First-principles data

formula & symmetry & case & method & remark & result \\
\hline
tetragonal PdIn$_2$F$_5$ & P4/mmm, no. 123 & - & r2SCAN & doubtful: the k-mesh, or the interpolation on it, may be too coarse & R(589 nm) 3.295 %; refractive index at 589 nm 1.433; imaginary part of the refractive index at 589 nm 0.087 \\
tetragonal Ta$_5$Mn$_4$Fe & P4/mmm, no. 123 & at 16 GPa & r2SCAN & - & R(589 nm) 56.43 %; refractive index at 589 nm 5.121; imaginary part of the refractive index at 589 nm 3.091; refractive index at 193 nm 1.499; imaginary part of the refractive index at 193 nm 3.321 \\